Simulation summary

[TM] Ba-Au compound Ba2Au3 (R-3m), O_i^×, in the gold-rich limit, using a cell of 35 atoms (remark: doubtful: it includes the strain energy of another functional's geometry): energy of formation = -3.3 eV
[PBEsol] Na2HfI6, neutral Na vacancy in a sheet, 36-atom cell, from the pure elements: energy of formation = 3.5 eV
[r2SCAN] Ta2NbHfO8 (Pmmm): average bond length from Ta to its 6 closest atoms = 2.045 Å
[HSE06] TiRh6Al5 (Cmmm), (010) surface, 6.3 Å film (remark: doubtful: it includes the strain energy of another functional's geometry): surface energy σ = 2.0 J/m2